First-principles data

r2SCAN gives the 84 O atoms in amorphous In-Ga-Zn oxide (In:Ga:Zn = 1:1:4) (defect-free, quenched sample 6) (remark: not checked against measurements; a learned potential made the glass) an O 1s XPS binding energy shift from the all-O average (initial-state approximation, mean of the 10 sites bonded to 1 Ga and 2 Zn) of -0.22 eV, an O 1s XPS binding energy shift from the all-O average (initial-state approximation, mean of the 9 sites bonded to 1 Ga and 3 Zn) of 0.20 eV, an O 1s XPS binding energy shift from the all-O average (initial-state approximation, mean of the 11 sites bonded to 2 In and 2 Zn) of -0.07 eV, a site-averaged initial-state O 1s core-electron binding energy (CEBE) shift in the 1 In + 2 Ga + 1 Zn coordination environment (3 sites, zero at the mean of all O) of 0.24 eV, a site-averaged initial-state O 1s core-electron binding energy (CEBE) shift in the 1 In + 1 Ga + 1 Zn coordination environment (6 sites, zero at the mean of all O) of -0.13 eV and a site-averaged initial-state O 1s core-electron binding energy (CEBE) shift in the 1 In + 1 Ga + 2 Zn coordination environment (9 sites, zero at the mean of all O) of 0.23 eV.
r2SCAN gives the 12 non-hydroxyl O atoms (those within 4 Å of the defect) at interstitial H (charge +1; as a hydroxyl; nearest metals Ga at 2.4 Å, In at 2.6 Å, Ga at 3.1 Å, Ga at 3.2 Å and In at 3.2 Å) in amorphous oxide of In and Ga in the atomic ratio 1:2 (remark: not checked against measurements; a learned potential made the glass; includes a lasting rearrangement of the glass; without the cell's charged background, about 0.2 eV higher per unit of positive charge) an initial-state contribution to the mean oxygen 1s binding-energy shift from the same atoms in the absence of the defect of 0.00 eV.
r2SCAN predicts that the 18 O atoms (those within 4 Å of the defect) at an O vacancy with one H 2.9 Å away (charge -1; as H on metal; the missing O was bonded to 1 Ga and 2 Zn; the metals nearest to the vacant site are Ga at 1.5 Å, Zn at 1.7 Å, Zn at 1.8 Å, Zn at 2.7 Å and Ga at 3.3 Å) in a-In–Ga–Zn–O with cation ratio In:Ga:Zn = 1:3:6 (remark: not checked against measurements; a learned potential made the glass; metals trap two of the electrons, and in HSE06 such forms are almost never as stable as charge +1; without the cell's charged background, about 0.2 eV higher per unit of positive charge) has an initial-state contribution to the mean oxygen 1s binding-energy shift from the same atoms in the absence of the defect of -0.17 eV.
r2SCAN predicts that the 10 non-hydroxyl O atoms (those within 4 Å of the defect) at interstitial H (charge -1; as a hydroxyl; nearest metals Zn at 2.4 Å, In at 2.8 Å, In at 2.9 Å, In at 3.0 Å and In at 3.1 Å) in amorphous In-Zn oxide (In:Zn = 2:1) (remark: not checked against measurements; a learned potential made the glass; metals trap two of the electrons, and in HSE06 such forms are almost never as stable as charge +1; without the cell's charged background, about 0.2 eV higher per unit of positive charge) has an initial-state contribution to the mean oxygen 1s binding-energy shift from the same atoms in the absence of the defect of 0.11 eV.